DFT results

When the H-elimination step cyclo[CCCH2CH2CCCH2CH]* → cyclo[CCCH2CHCCCHCH2]* + H* on an Ir(211) slab is calculated with harmonic transition-state theory on rev-vdW-DF2 (remark: this method missed its lab check on barriers), the log10 of the forward rate constant in s⁻¹ (200 °C) is 6.1, the log10 of the forward rate constant in s⁻¹ (300 °C) is 7.3, the log10 of the forward rate constant in s⁻¹ (400 °C) is 8.1 and the log10 of the backward rate constant in s⁻¹ (300 °C, per site at unit coverages) is 4.2.
When a vacancy of Ga next to a vacancy of N in wurtzite GaN (space group P63mc) (charge +2, spin 1, about Cs symmetry, nucleus: N with 3 Ga at 1.92 to 1.93 Å, with the most spin, mean of 2 alike) is calculated with HSE06, the principal ¹⁴N hyperfine value (smallest in size) is -0.52 MHz, the principal ¹⁴N hyperfine value (middle in size) is -0.67 MHz, the principal ¹⁴N hyperfine value (largest in size) is 55.8 MHz and the core-polarization part of the isotropic ¹⁴N hyperfine coupling is -19.2 MHz.
We ran DD-RSH-CAM on the Mo interstitial (Mo_{i}) in ferroelectric LiNbO3 (remark: a lower state may be missing; less sure for a partly filled d or f shell; an unsure finite-size correction; a charge may not be stable; the guest may have taken a host atom's site; this method missed its lab check) and found that its transition level above valence band (+6/+5) is 3.12 eV and its transition level below conduction band (+6/+5) is 3.17 eV.
We ran LDA on r2SCAN+rVV10 geometries on a free-standing (-111) slab of monoclinic (P21/c) ZrO2 with 5 cation layers (NH substituted for O on both faces, 4 per face per 44 Å² cell) (remark: not checked against measurements) and found that its surface energy (mean of both faces, relative to the crystal and free NH3 and H2O at 0 K) is 2.84 J/m², its energy relative to the bulk monoclinic (P21/c) phase and free NH3 and H2O at 0 K is 786.5 meV per cation and its energy change from the bare film (per O replaced by NH, taking up NH3 and giving off H2O, negative if favorable) is 1.070 eV.
When the reaction C2H2* → 2 CH* on Si-terminated MnP-type RhSi(011) (axes b < a < c) is calculated with harmonic transition-state theory on rev-vdW-DF2 (remark: this method missed its lab check on barriers), the log10 of the forward rate constant in s⁻¹ (200 °C) is -12.1, the log10 of the forward rate constant in s⁻¹ (300 °C) is -7.6, the log10 of the forward rate constant in s⁻¹ (400 °C) is -4.5, the log10 of the backward rate constant in s⁻¹ (300 °C, per site at unit coverages) is 5.3 and the log10 of the reaction probability per collision from the gas (300 °C) is -6.3.
When a Si atom (in Cl2Si; bonded to 2 Cl, and to O of the surface) of the adsorbed product of the step O-Si(nPr)Cl2* + H → O-SiCl2* + C3H8 (earlier: Si(nPr)Cl3 binds at O-H and loses Cl as HCl) on α-cristobalite SiO2(101) surface with 4.9 single silanol groups per nm² (areal coverage of 0.61 per square nanometer) is calculated with HSE06 ΔSCF on r2SCAN+rVV10 geometries (remark: not checked against measurements; the product may have lower forms), the core-level Si 2p3/2 binding-energy shift (relative to Si bonded to C and 3 Cl in gaseous Si(nPr)Cl3) is 0.02 eV.
We ran ωB97X-D3(BJ) on gaseous Nb(OEt)⁺ (quartet, cation of: ethoxoniobium) and found that its Nb-O distance is 1.764 Å.
When C on O's site in MgO (space group Fm-3m) (charge +4, C relaxed off the site, like an interstitial beside a vacancy, no free-carrier scattering, 1e20 defects/cm³) is calculated with r2SCAN + T-matrix and Boltzmann transport (remark: this method missed its lab check on dopants that give free carriers; the defect's scattering is probably a little low), the lattice thermal conductivity at 200 K is 45.4 W/(m K), the lattice thermal conductivity at 400 K is 26.0 W/(m K) and the lattice thermal conductivity at 600 K is 18.3 W/(m K).
When O at the coincidence interface of Mo(110) with O-terminated α-quartz SiO2(0001) (one solute atom per 1.19 nm², with SiO2 strained -0.9% and -4.3% to fit a 17:6 surface-cell match at 4.7° rotation) is calculated with RPBE (remark: the same calculation in r2SCAN missed its lab check; an idealized interface, with no sites tried inside the SiO2; the partner has distorted; the conductor would break within itself first; the fracture surfaces are metastable; the bare oxygen-rich face may have a lower form), the Rice-Wang change in the work of separation per solute atom (negative if embrittling) (solute on the Mo fracture surface) is -1.40 eV.
When the reaction O-H* + MoO2Cl2 → O-MoO2Cl* + HCl at a full inhibitor layer of ethanol (bound by EtOH + OH* → C2H5O* + H2O; 3.4 per nm²), less one molecule per cell, on model native oxide of W: a-WO3, 4.1 OH nm⁻² (A = 1.46 nm², P = 10 Pa) is calculated with transition-state theory on HSE06-D3(BJ)//r2SCAN+rVV10 (remark: not checked against measurements; from a constrained structure, not a true saddle; one patch of a glass that a learned potential made; with estimated vibrations), the Arrhenius activation energy of the reaction from the adsorbed state (400 °C) is 0.89 eV, the log10 of the rate constant of the reaction from the adsorbed state in s⁻¹ (400 °C) is 6.6, the log10 of the reverse rate constant in s⁻¹ (400 °C) is 8.2 and the log10 of the reaction probability per collision (400 °C) is -5.2.
We ran r2SCAN+rVV10 on pseudomorphic Ag on Al(110) (3 monolayers) and found that its work function is 4.30 eV, its shortest distance from the first layer to substrate Al is 2.76 Å, its magnitude of the top layer's Hirshfeld spin moment per atom is 0.00 μB and its top layer's d-band centre relative to the Fermi level is -4.29 eV.
We ran ωB97M-V/SMD//B3LYP-D4 with no outer waters on aqueous-phase [Ru(NH3)2(OH)(H2O)3]+ (octahedrally coordinated, singlet spin state) and found that its HOMO energy is -7.206 eV, its LUMO energy (may be a diffuse state) is 0.516 eV, its continuum solvation energy is -327.0 kJ/mol and its dipole moment (about the center of mass) is 7.07 D.
When a junction of two Cu3Au-type Al3Sc(111) electrodes separated by a layer of S with an areal density of 8.1 atoms nm⁻² (stacking from bottom to top, close-packed rows parallel, leads aligned) is calculated with r2SCAN + Landauer transport (remark: this method missed its lab check on sharp joins of pure metals; an idealized interface), the specific resistance is 2.30 fΩ m², the mean electron reflection probability is 55.3 % and the Landauer conductance per area is 0.2410 ×10¹⁵ S/m².
When the reaction Si-C + H2 → Si-H + H-C of one molecule with one Si-C bond in amorphous Si36N22C28H54 (SiCN:H, [H] = 39 at.%) (reaction at one 1.89 Å bond selected for a low product state, where the attacked Si has 1 H, 1 N and 2 C ligands and the departing C binds 1 H and 3 Si at 90°, 110° and 146° to that bond) is calculated with r2SCAN on r2SCAN+rVV10 geometries (remark: barely checked against measurements; the glass is a bond-switching model; probably about 0.2 eV too low, to judge by coupled cluster on molecules), the transition-state energy (relative to the free gas and the empty glass) is 2.30 eV and the activation barrier (from the molecule's lowest state beside the bond) is 2.33 eV.
We ran HSE06 on As on O's site in monoclinic HfO2 (space group P21/c) (on the O site with 4 Hf neighbours at a mean 2.20 Å, net spin 0 μB at charge +3 and 1 μB at charge +2, in a metastable form at charge +2) (remark: it has rearranged away from the named sites; one charge is never the lowest (negative U); the host also self-traps holes; such values missed their lab check) and found that its emission width at 0 K (hole capture at charge +2) is 0.56 eV.
When the etch step (*Si)2(*SiH)SiF + HF(g) → (*Si)2SiF2 + *SiH2 (HF breaking the Si-Si dimer bond; doped with P; P in place of a subsurface Si, two bonds from the site) on H-terminated Si(100)-(2×1) (one H per dimer atom) (1.18 nm² slab model) is calculated with transition-state theory on HSE06-D3(BJ)//r2SCAN+rVV10 (remark: r2SCAN+rVV10 missed its lab check on barriers; a state is metallic, and so sensitive to the k-mesh; for very heavy doping, and the dopant's effect is uncertain by about 0.1 eV; its electronic state is in doubt), the log10 of the rate of crossing the barrier in s⁻¹ (from the gas at 1 Torr, per free site, 25 °C) is -17.2, the log10 of the rate of crossing the barrier in s⁻¹ (from the gas at 1 Torr, per free site, 250 °C) is -8.4, the log10 of the rate of crossing the barrier in s⁻¹ (from the gas at 1 Torr, per free site, 600 °C) is -3.7, the log10 of the rate constant of crossing the barrier in s⁻¹ (from the adsorbed state, 25 °C) is -12.8, the log10 of the rate constant of crossing the barrier in s⁻¹ (from the adsorbed state, 250 °C) is -2.0 and the log10 of the rate constant of crossing the barrier in s⁻¹ (from the adsorbed state, 600 °C) is 3.7.